Simulation summary

According to PBEsol, wurtzite magnesium telluride (+1% strain applied along the [1-100] axis) has a min. optical phonon freq. at Γ (imag. as negative) of 36.30 cm-1, an average electronic part of the relative permittivity of 5.575 and a static refractive index n(0) averaged over directions of 2.361.

According to MACE-MPA-0 (machine-learned potential), ScHfCu2 (space group P4/mmm) (+1% strain applied along the [100] axis) has a min. optical phonon freq. at Γ (imag. as negative) of 94.58 cm-1.

According to r2SCAN+rVV10, WMoS2Te2 (space group P-6m2) (-0.8% biaxial strain parallel to (0001)) has a min. optical phonon freq. at Γ (imag. as negative) of 28.21 cm-1.

At the SevenNet-0 (machine-learned potential) level, Li2Pt4BiAsO8 (space group P4mm) shows a min. optical phonon freq. at Γ (imag. as negative) of 54.01 cm-1.

According to PET-MAD-S 1.6 (machine-learned potential), IrBiS (space group Pmn2_1) has a min. optical phonon freq. at Γ (imag. as negative) of 83.59 cm-1.

At the SevenNet-l3i5 (machine-learned potential) level, CuAlTe2 (space group I-42d) (+2.4% uniaxial strain along [110]) shows a min. optical phonon freq. at Γ (imag. as negative) of 57.58 cm-1.

According to GFN1-xTB (tight binding), rhombohedral molybdenum disulfide (under 4 GPa pressure) (remark: doubtful: it relaxed to a cell whose proportions differ from the given one's by over 8%) has a min. optical phonon freq. at Γ (imag. as negative) of 249.9 cm-1.

According to MACE-MPA-0 (machine-learned potential), Ni3Au3Sn2 (space group P-6m2) has a min. optical phonon freq. at Γ (imag. as negative) of 34.55 cm-1.